Computed values

When SrGe2IBr5 (Cm) is calculated with DFT-HSE06 (remark: doubtful: it includes the strain energy of another functional's geometry), the formation energy referenced to the C2/m phases of SrGe₂Br₆ and SrGe₂I₆ is -0.581 meV/atom.

We ran DFT-HSE06 on SrGe₂I₅Br (Cm) (remark: doubtful: it includes the strain energy of another functional's geometry) and found that its formation energy referenced to the C2/m phases of SrGe₂Br₆ and SrGe₂I₆ is 13.90 meV/atom.